## LiClF4 in I-4
DFT-r2SCAN results
computed energy gap: 4.07 eV

## zinc blende Si0.5Ge0.5
CAM-B3LYP results
computed energy gap: 3.76 eV
observed: Si0.5Ge0.5 (alloy, amorphous): optical gap = 1.45 eV (film, hydrogenated a-Si,Ge:H, about 50 at.% Ge, glow discharge, Tauc plot)